Simulation summary

[harmonic transition-state theory on RPBE//rev-vdW-DF2] CH₃N(C)CH₂CCH* dissociation into CH₃N(C)CH₂C* and CH* on Ni(111): log10 of the forward rate constant in s⁻¹ (200 °C) = 0.5, log10 of the forward rate constant in s⁻¹ (300 °C) = 2.6, log10 of the forward rate constant in s⁻¹ (400 °C) = 4.2, log10 of the backward rate constant in s⁻¹ (300 °C, per site at unit coverages) = 5.9
[optB88-vdW//rev-vdW-DF2] elementary step CH₃C(O)CHCHCHC* + O* → CH₃C(O)CHCCHC* + OH* on Ru(0001) (remark: not checked against measurements): reaction energy (each species adsorbed separately) = 0.51 eV
[r2SCAN + spin-orbit coupling + Boltzmann transport with a constant mean free path] L12 YPt₃, relaxed using the r2SCAN functional (remark: the same calculation in r2SCAN missed its lab check): ordinary weak-field Hall coefficient at 295 K (negative if electron-like) = 3.01 ×10⁻¹⁰ m³/C
[HSE06+rVV10 on r2SCAN+rVV10 geometries] single W atom on unsupported monolayer hexagonal BN with a six-atom ring hole passivated by 6 H, one per rim atom, adsorption site, 72-atom periodic sheet: highest filled level relative to the vacuum (on the atom's side) = -4.84 eV, lowest empty level relative to the vacuum (on the atom's side) = -2.48 eV
[HSE06 on r2SCAN geometries] amorphous InGaZnO4, H on metal at an O vacancy holding two H (charge 0) (remark: such values missed their lab check, which had only other elements; a learned potential made the glass; some sites aren't minima in HSE06; some sites include a lasting rearrangement of the glass): size of the quadrupole coupling C_Q of ²H (mean over the 6 sites where it's bonded to 1 In and 1 Zn) = 0.060 MHz, size of the quadrupole coupling C_Q of ²H (mean over the 5 sites where it's bonded to 2 Zn) = 0.062 MHz
[r2SCAN ΔSCF on r2SCAN+rVV10 geometries] bare monoclinic HfO2(001), surface Hf atom (bonded to 6 O; 0.9 Å below the adsorbate-free surface's top heavy atom) beside reacted SiH4 (split into SiH3 (on Hf and O) and H (on Hf)), coverage 0.95 per nm² (remark: its lab check passed, but had no case like this; the surface is metastable, as it has a lower form; other products may be lower; less sure for a transition metal in a compound): core-level Hf 4f7/2 binding-energy shift (relative to the substrate's own line) = 0.00 eV, initial-state part of the Hf 4f7/2 shift (relative to the substrate's own line) = -0.16 eV, final-state (screening) part of the Hf 4f7/2 shift (relative to the substrate's own line) = 0.16 eV
[r2SCAN meta-GGA] alpha-Ga₂O₃ (space group #167), interstitial nickel (remark: this charge state isn't settled): distance from the Ni atom to its nearest neighbour, O (charge +4) = 1.87 Å, distance from the Ni atom to its nearest neighbour, O (charge +3) = 1.88 Å, distance from the Ni atom to its nearest neighbour, O (charge +2) = 2.02 Å, distance from the Ni atom to its nearest neighbour, O (charge +1) = 2.02 Å
[rev-vdW-DF2] C2H2 adsorbed on Rh(111) precovered with 6.0 CO per nm², 1.01 nm² cell: net Bader charge on the adsorbate = -0.13 e, work function change on adsorption = -0.32 eV, highest harmonic wavenumber of the adsorbate = 3044 cm-1